Calculated properties

| formula | symmetry | case | method | remark | result |
|---|---|---|---|---|---|
| Pd7Au5 | C2/m | (100) surface, 19.2 Å film | DFT-r2SCAN | - | electron work function 5.22 eV |
| tetragonal Pt4PdCu4 | I4/mmm, tetragonal | - | DFT-r2SCAN | - | calculated energy gap 0.00 eV |
| monoclinic In2Al6As6BiSb | Cm, monoclinic | - | PBEsol0 | - | calculated energy gap 1.23 eV |
| Pt3S2Te3Se | - | freestanding sheet | DFT (LDA) | doubtful | valence band maximum below the vacuum level 5.18 eV |
| monoclinic Ge3S2I2 | C2/m, monoclinic | freestanding sheet, 2 layers | rVV10 | - | E_vac − E_CBM 4.21 eV |
| cubic NbW2Mo(110) | Fm-3m, cubic | 11.2 Å film | DFT-r2SCAN | - | average nearest-neighbour interatomic distance 2.706 Å; film thickness (nucleus to nucleus) 9.120 Å; separation of the closest pair of atoms 2.680 Å |
| NbPt2S3Te3 | Cm | - | r2SCAN+rVV10 | - | density ρ 7.401 g/cm³; average nearest-neighbour interatomic distance 2.501 Å; unit cell dimension a 18.61 Å; cell parameter along the b axis 3.672 Å; cell parameter along the c axis 6.317 Å; β (conventional cell) 91.22 degrees |
| Sr2GaTe4 | P21/m | - | PET-OMAD-S (machine-learned potential) | - | formation energy -1.05 eV per atom |
| tetragonal MoGaO4 | I4_1md, tetragonal | - | PBEsol+DMFT | - | largest persistent d-electron local moment in the paramagnet 0.878 Bohr magnetons; instantaneous d-shell moment (maximum over sites) 1.657 Bohr magnetons |
| MgCu2SiS4 | Pmn21 | Ti substituting for Cu, 1 in 8 | DFT-r2SCAN | - | energy of substitution 0.73 eV |
| monoclinic Au3Sn2Sb(110) | C2/c, monoclinic | 13.1 Å film | MS-B86bl | doubtful | DOS near E_F (about ±0.2 eV) 0.435 states/eV per atom |
| V2MnRu3 | P4/mmm | (110) surface, 8.5 Å film | MACE-MPA-0 (machine-learned potential) | not the ground state | surface energy σ 2.20 J/m^2 |
| Cu3Sn | - | slab cut parallel to the (0001) plane, about 8 Å thick, with Sb for the outermost Sn | DFT-r2SCAN | - | electron work function 4.42 eV |
| Ti12Zn3Sn | Im-3m | - | SG4 | - | V/N 16.0 Å³ per atom |
| TaVRh6 | P4/mmm | Ti substituting for Ta, 1 in 4 | DFT-PBEsol | - | DOS near E_F (about ±0.4 eV) 0.655 states/eV per atom |
| monoclinic Cd5HgO6 | C2/m, monoclinic | - | r2SCAN+D3(BJ) | - | formation energy -1.12 eV per atom |